First-principles data

| Compound | Theory | Remark | Result |
|---|---|---|---|
| a-Al0.44Ta0.39Hf0.17O1.97 | r2SCAN+rVV10 | a learned potential made the glass; this method failed its lab check; its conductivities tend to be low | Allen-Feldman thermal conductivity at 100 K 0.351 W m-1 K-1; Allen-Feldman thermal conductivity at 150 K 0.503 W m-1 K-1; Allen-Feldman thermal conductivity at 200 K 0.621 W m-1 K-1; Allen-Feldman thermal conductivity at 250 K 0.712 W m-1 K-1; Allen-Feldman thermal conductivity at 400 K 0.869 W m-1 K-1; Allen-Feldman thermal conductivity at 500 K 0.922 W m-1 K-1 |
| a-Si0.93O0.07 (2.329 g/cm3) | r2SCAN+rVV10 | a learned potential made the glass; this method failed its lab check; its conductivities tend to be low | Allen-Feldman thermal conductivity at 100 K 0.450 W m-1 K-1; Allen-Feldman thermal conductivity at 150 K 0.591 W m-1 K-1; Allen-Feldman thermal conductivity at 200 K 0.671 W m-1 K-1; Allen-Feldman thermal conductivity at 250 K 0.718 W m-1 K-1; Allen-Feldman thermal conductivity at 400 K 0.780 W m-1 K-1; Allen-Feldman thermal conductivity at 500 K 0.796 W m-1 K-1 |
| amorphous Ta74Si18Ge8 oxide | r2SCAN+rVV10 | a learned potential made the glass; this method failed its lab check; its conductivities tend to be low | Allen-Feldman thermal conductivity at 100 K 0.335 W m-1 K-1; Allen-Feldman thermal conductivity at 150 K 0.442 W m-1 K-1; Allen-Feldman thermal conductivity at 200 K 0.517 W m-1 K-1; Allen-Feldman thermal conductivity at 250 K 0.573 W m-1 K-1; Allen-Feldman thermal conductivity at 400 K 0.675 W m-1 K-1; Allen-Feldman thermal conductivity at 500 K 0.711 W m-1 K-1 |
| a-Hf0.67Zr0.25Zn0.08O1.92 | r2SCAN+rVV10 | a learned potential made the glass; this method failed its lab check; its conductivities tend to be low | Allen-Feldman thermal conductivity at 600 K 1.01 W m-1 K-1 |
| a-Bi0.53Pb0.28Al0.19O1.36 | r2SCAN+rVV10 | a learned potential made the glass; this method failed its lab check; its conductivities tend to be low | Allen-Feldman thermal conductivity at 600 K 0.476 W m-1 K-1 |
| a-In0.41Si0.24Sn0.23Mg0.12O1.68 | r2SCAN+rVV10 | a learned potential made the glass; this method failed its lab check; its conductivities tend to be low | Allen-Feldman thermal conductivity at 600 K 0.777 W m-1 K-1 |
| amorphous C65B25N10 at 2.802 g/cm³ | r2SCAN+rVV10 | a learned potential made the glass; this method failed its lab check; its conductivities tend to be low | Allen-Feldman thermal conductivity at 600 K 2.99 W m-1 K-1 |
| a-Al0.52B0.25Si0.23O1.61 | r2SCAN+rVV10 | a learned potential made the glass; this method failed its lab check; its conductivities tend to be low | Allen-Feldman thermal conductivity at 100 K 0.422 W m-1 K-1; Allen-Feldman thermal conductivity at 150 K 0.614 W m-1 K-1; Allen-Feldman thermal conductivity at 200 K 0.757 W m-1 K-1; Allen-Feldman thermal conductivity at 250 K 0.861 W m-1 K-1; Allen-Feldman thermal conductivity at 400 K 1.04 W m-1 K-1; Allen-Feldman thermal conductivity at 500 K 1.10 W m-1 K-1 |
| a-Te0.53Si0.35In0.12 | r2SCAN+rVV10 | a learned potential made the glass; this method failed its lab check; its conductivities tend to be low | Allen-Feldman thermal conductivity at 100 K 0.113 W m-1 K-1; Allen-Feldman thermal conductivity at 150 K 0.119 W m-1 K-1; Allen-Feldman thermal conductivity at 200 K 0.122 W m-1 K-1; Allen-Feldman thermal conductivity at 250 K 0.123 W m-1 K-1; Allen-Feldman thermal conductivity at 400 K 0.125 W m-1 K-1; Allen-Feldman thermal conductivity at 500 K 0.126 W m-1 K-1 |
| a-Te0.58Si0.22Ge0.2 | r2SCAN+rVV10 | a learned potential made the glass; this method failed its lab check; its conductivities tend to be low | Allen-Feldman thermal conductivity at 100 K 0.120 W m-1 K-1; Allen-Feldman thermal conductivity at 150 K 0.125 W m-1 K-1; Allen-Feldman thermal conductivity at 200 K 0.128 W m-1 K-1; Allen-Feldman thermal conductivity at 250 K 0.129 W m-1 K-1; Allen-Feldman thermal conductivity at 400 K 0.130 W m-1 K-1; Allen-Feldman thermal conductivity at 500 K 0.131 W m-1 K-1 |
| a-La0.49Ti0.23Zr0.16Sc0.12O1.7 | r2SCAN+rVV10 | a learned potential made the glass; this method failed its lab check; its conductivities tend to be low | Allen-Feldman thermal conductivity at 100 K 0.412 W m-1 K-1; Allen-Feldman thermal conductivity at 150 K 0.572 W m-1 K-1; Allen-Feldman thermal conductivity at 200 K 0.686 W m-1 K-1; Allen-Feldman thermal conductivity at 250 K 0.766 W m-1 K-1; Allen-Feldman thermal conductivity at 400 K 0.890 W m-1 K-1; Allen-Feldman thermal conductivity at 500 K 0.927 W m-1 K-1 |
| a-Ta0.54Lu0.35Al0.11O2.04 | r2SCAN+rVV10 | a learned potential made the glass; this method failed its lab check; its conductivities tend to be low | Allen-Feldman thermal conductivity at 100 K 0.365 W m-1 K-1; Allen-Feldman thermal conductivity at 150 K 0.494 W m-1 K-1; Allen-Feldman thermal conductivity at 200 K 0.590 W m-1 K-1; Allen-Feldman thermal conductivity at 250 K 0.661 W m-1 K-1; Allen-Feldman thermal conductivity at 400 K 0.780 W m-1 K-1; Allen-Feldman thermal conductivity at 500 K 0.818 W m-1 K-1 |